## an O vacancy near the interface of amorphous HfO2 on amorphous InGa3Zn2O8, 5.0 Å into the amorphous InGa3Zn2O8 from interface 2, at a site bonded to 2 Ga + 1 In
HSE results
remark: one site in one model; a metastable level; the glass itself may hold the carrier; includes a wider rearrangement of the stack; this method missed its lab check; includes rebonding
optical (vertical) transition level ε_opt(+1→0) with respect to the valence band maximum of amorphous InGa₃Zn₂O₈: 3.48 eV
E_relax after vertical transition (+1 → 0): 1.52 eV
optical (vertical) transition level ε_opt(0→+1) with respect to the valence band maximum of amorphous InGa₃Zn₂O₈: 0.34 eV
E_relax after vertical transition (0 → +1): 1.62 eV
ΔQ = (Σ m_i ΔR_i²)^½ between charge states +1 and 0: 21.7 amu^½ Å

## oxygen vacancy (V_O) close to the interface between amorphous Al₂O₃ and amorphous InGa₃Zn₂O₈, a-Al₂O₃ side, 3.2 Å from interface 1, site with 4 Al nearest neighbors
HSE results
remark: one site in one model; one charge is only metastable; a lower structure may be missing; this method missed its lab check; includes rebonding
optical (vertical) transition level ε_opt(+1→+2) with respect to the valence band maximum of amorphous InGa₃Zn₂O₈: 1.71 eV
E_relax after vertical transition (+1 → +2): 2.56 eV
ΔQ = (Σ m_i ΔR_i²)^½ between charge states +2 and +1: 10.2 amu^½ Å